When Rb4NpF10 (I4/m) is calculated with r2SCAN, the E_form is -3.1 eV atom⁻¹. We ran r2SCAN on Zr21S8 (I4/m) and found that its Fermi-level density of states is 0.72 per eV per atom.